First-principles data

crystal  space group  functional  result
Ba2SbTe5  I4mm, #107  r2SCAN+rVV10  interband part of Im ε(ω) at a photon energy of 3 eV 5.1; interband part of Im ε(ω) at a photon energy of 5 eV 9.3
YRhP  I41md  r²SCAN  interband part of Im ε(ω) at a photon energy of 0.5 eV 46; interband part of Im ε(ω) at a photon energy of 0.75 eV 23; interband part of Im ε(ω) at a photon energy of 1 eV 26; interband part of Im ε(ω) at a photon energy of 1.25 eV 21; interband part of Im ε(ω) at a photon energy of 1.5 eV 27; interband part of Im ε(ω) at a photon energy of 2 eV 16
LaAu2In2  P4/nmm  r²SCAN  interband part of Im ε(ω) at a photon energy of 3 eV 12; interband part of Im ε(ω) at a photon energy of 5 eV 6.5
GaCa2  P-62m, #189  r²SCAN  interband part of Im ε(ω) at a photon energy of 3 eV 6.6; interband part of Im ε(ω) at a photon energy of 5 eV 4.8
ScNbSnC  P63mc  r²SCAN  interband part of Im ε(ω) at a photon energy of 3 eV 16; interband part of Im ε(ω) at a photon energy of 5 eV 9.9
Ni2Al2Si  Pmmn  r²SCAN  interband part of Im ε(ω) at a photon energy of 0.5 eV 32; interband part of Im ε(ω) at a photon energy of 0.75 eV 21; interband part of Im ε(ω) at a photon energy of 1 eV 18; interband part of Im ε(ω) at a photon energy of 1.25 eV 19; interband part of Im ε(ω) at a photon energy of 1.5 eV 11; interband part of Im ε(ω) at a photon energy of 2 eV 6.8
AgRhSr2N  P4/mmm, #123  r²SCAN  interband part of Im ε(ω) at a photon energy of 3 eV 6.8; interband part of Im ε(ω) at a photon energy of 5 eV 2.8
ZnRhRuTa  F-43m, #216  r²SCAN  interband part of Im ε(ω) at a photon energy of 3 eV 22; interband part of Im ε(ω) at a photon energy of 5 eV 13
Ru5V2Ge  Pbam, #55  r²SCAN  interband part of Im ε(ω) at a photon energy of 3 eV 32; interband part of Im ε(ω) at a photon energy of 5 eV 10
Zr2Cu3  P4/nmm  r²SCAN  interband part of Im ε(ω) at a photon energy of 3 eV 14; interband part of Im ε(ω) at a photon energy of 5 eV 11
Zr2Bi  I4/mmm  r²SCAN  interband part of Im ε(ω) at a photon energy of 0.5 eV 38; interband part of Im ε(ω) at a photon energy of 0.75 eV 35; interband part of Im ε(ω) at a photon energy of 1 eV 31; interband part of Im ε(ω) at a photon energy of 1.25 eV 27; interband part of Im ε(ω) at a photon energy of 1.5 eV 25; interband part of Im ε(ω) at a photon energy of 2 eV 14
Ga4CuIr  I41/amd, #141  r²SCAN  interband part of Im ε(ω) at a photon energy of 3 eV 14; interband part of Im ε(ω) at a photon energy of 5 eV 5.2
SnAgZr2  P4/mmm, #123  r²SCAN  interband part of Im ε(ω) at a photon energy of 0.5 eV 64; interband part of Im ε(ω) at a photon energy of 0.75 eV 33; interband part of Im ε(ω) at a photon energy of 1 eV 26; interband part of Im ε(ω) at a photon energy of 1.25 eV 19; interband part of Im ε(ω) at a photon energy of 1.5 eV 17; interband part of Im ε(ω) at a photon energy of 2 eV 12
TaScP  Pnma, #62  r²SCAN  interband part of Im ε(ω) at a photon energy of 3 eV 12; interband part of Im ε(ω) at a photon energy of 5 eV 9.3
CaPtZn  Cmcm  r²SCAN  interband part of Im ε(ω) at a photon energy of 3 eV 7.1; interband part of Im ε(ω) at a photon energy of 5 eV 6.1
InBaK2As2  Pmc21, #26  r2SCAN+rVV10  interband part of Im ε(ω) at a photon energy of 0.5 eV 2.2; interband part of Im ε(ω) at a photon energy of 0.75 eV 2.1; interband part of Im ε(ω) at a photon energy of 1 eV 3.4; interband part of Im ε(ω) at a photon energy of 1.25 eV 6.0; interband part of Im ε(ω) at a photon energy of 1.5 eV 5.9; interband part of Im ε(ω) at a photon energy of 2 eV 6.0
Sn2SbSe6  C2/m  r2SCAN+rVV10  interband part of Im ε(ω) at a photon energy of 3 eV 5.3; interband part of Im ε(ω) at a photon energy of 5 eV 12
Y3Ge2Se  Immm, #71  r²SCAN  interband part of Im ε(ω) at a photon energy of 0.5 eV 38; interband part of Im ε(ω) at a photon energy of 0.75 eV 20; interband part of Im ε(ω) at a photon energy of 1 eV 14; interband part of Im ε(ω) at a photon energy of 1.25 eV 12; interband part of Im ε(ω) at a photon energy of 1.5 eV 9.2; interband part of Im ε(ω) at a photon energy of 2 eV 8.2
Ni4TaTi  P4/mmm, #123  r²SCAN  interband part of Im ε(ω) at a photon energy of 0.5 eV 39; interband part of Im ε(ω) at a photon energy of 0.75 eV 21; interband part of Im ε(ω) at a photon energy of 1 eV 12; interband part of Im ε(ω) at a photon energy of 1.25 eV 15; interband part of Im ε(ω) at a photon energy of 1.5 eV 15; interband part of Im ε(ω) at a photon energy of 2 eV 16
Al2Pd8Ti  C2/m, #12  r²SCAN  interband part of Im ε(ω) at a photon energy of 0.5 eV 84; interband part of Im ε(ω) at a photon energy of 0.75 eV 54; interband part of Im ε(ω) at a photon energy of 1 eV 38; interband part of Im ε(ω) at a photon energy of 1.25 eV 30; interband part of Im ε(ω) at a photon energy of 1.5 eV 34; interband part of Im ε(ω) at a photon energy of 2 eV 33
Al4Au3PtY2  P-4m2, #115  r²SCAN  interband part of Im ε(ω) at a photon energy of 0.5 eV 64; interband part of Im ε(ω) at a photon energy of 0.75 eV 38; interband part of Im ε(ω) at a photon energy of 1 eV 30; interband part of Im ε(ω) at a photon energy of 1.25 eV 22; interband part of Im ε(ω) at a photon energy of 1.5 eV 17; interband part of Im ε(ω) at a photon energy of 2 eV 12
Pd4Al3Ge  R3  r²SCAN  interband part of Im ε(ω) at a photon energy of 3 eV 15; interband part of Im ε(ω) at a photon energy of 5 eV 7.0
GaRh7  Fm-3m, #225  r²SCAN  interband part of Im ε(ω) at a photon energy of 0.5 eV 134; interband part of Im ε(ω) at a photon energy of 0.75 eV 61; interband part of Im ε(ω) at a photon energy of 1 eV 51; interband part of Im ε(ω) at a photon energy of 1.25 eV 49; interband part of Im ε(ω) at a photon energy of 1.5 eV 46; interband part of Im ε(ω) at a photon energy of 2 eV 23
Pd4Au3Sn  I4/mmm  r²SCAN  interband part of Im ε(ω) at a photon energy of 0.5 eV 54; interband part of Im ε(ω) at a photon energy of 0.75 eV 36; interband part of Im ε(ω) at a photon energy of 1 eV 36; interband part of Im ε(ω) at a photon energy of 1.25 eV 29; interband part of Im ε(ω) at a photon energy of 1.5 eV 20; interband part of Im ε(ω) at a photon energy of 2 eV 17
GaPt4Si3  Pm, #6  r²SCAN  interband part of Im ε(ω) at a photon energy of 0.5 eV 16; interband part of Im ε(ω) at a photon energy of 0.75 eV 7.3; interband part of Im ε(ω) at a photon energy of 1 eV 6.5; interband part of Im ε(ω) at a photon energy of 1.25 eV 8.8; interband part of Im ε(ω) at a photon energy of 1.5 eV 11; interband part of Im ε(ω) at a photon energy of 2 eV 15
InCuPtPd  Pmmm, #47  r²SCAN  interband part of Im ε(ω) at a photon energy of 3 eV 11; interband part of Im ε(ω) at a photon energy of 5 eV 6.2
Zn3CuPt4La2  P-4m2, #115  r²SCAN  interband part of Im ε(ω) at a photon energy of 3 eV 13; interband part of Im ε(ω) at a photon energy of 5 eV 6.8
ZnPd7P2Te2  I4/mmm, #139  r²SCAN  interband part of Im ε(ω) at a photon energy of 0.5 eV 59; interband part of Im ε(ω) at a photon energy of 0.75 eV 37; interband part of Im ε(ω) at a photon energy of 1 eV 41; interband part of Im ε(ω) at a photon energy of 1.25 eV 38; interband part of Im ε(ω) at a photon energy of 1.5 eV 30; interband part of Im ε(ω) at a photon energy of 2 eV 23
Ni2BaGe2  I4/mmm, #139  r²SCAN  interband part of Im ε(ω) at a photon energy of 3 eV 8.1; interband part of Im ε(ω) at a photon energy of 5 eV 7.2
SnAlHf4  I422, #97  r²SCAN  interband part of Im ε(ω) at a photon energy of 3 eV 14; interband part of Im ε(ω) at a photon energy of 5 eV 7.3
B1 NdSe  -  r2SCAN+rVV10  interband part of Im ε(ω) at a photon energy of 3 eV 1.2; interband part of Im ε(ω) at a photon energy of 5 eV 6.7
Pt2PdB2  Cc, #9  r²SCAN  interband part of Im ε(ω) at a photon energy of 0.5 eV 7.2; interband part of Im ε(ω) at a photon energy of 0.75 eV 20; interband part of Im ε(ω) at a photon energy of 1 eV 23; interband part of Im ε(ω) at a photon energy of 1.25 eV 22; interband part of Im ε(ω) at a photon energy of 1.5 eV 20; interband part of Im ε(ω) at a photon energy of 2 eV 20